crystal, space group, case, method, remark, result
BN, F-43m, Ba on B's site, r²SCAN, this charge state isn't settled, "nearest-neighbour Ba–N distance, charge state -1 2.07 Å; distance of the Ba atom from the lattice site, charge -1 0.02 Å"
monoclinic Al7GaN8, "Cm, No. 8", "Ba_Al defect, chemically ordered alloy, 2a site, 4 N neighbors, mean bond length 1.90 Å", HSE, -, "nearest-neighbour Ba–N distance, charge state +2 2.36 Å; distance of the Ba atom from the lattice site, charge +2 0.14 Å; nearest-neighbour Ba–N distance, charge state +1 2.34 Å; distance of the Ba atom from the lattice site, charge +1 0.18 Å; nearest-neighbour Ba–N distance, charge state 0 2.36 Å; distance of the Ba atom from the lattice site, charge 0 0.19 Å"